Computed values

- rutile zinc difluoride (space group No. 136), (110) facet, film 10.2 angstroms in thickness: DFT-r2SCAN mean distance to the nearest neighbour 1.984 Å, distance between the film's outermost nuclei 9.205 Å, shortest distance between two atoms 1.939 Å
- γ-TiCu (space group P4/nmm), (100) surface, 9.2 Å film: DFT-PBEsol mean distance to the nearest neighbour 2.540 Å, distance between the film's outermost nuclei 7.591 Å, shortest distance between two atoms 2.498 Å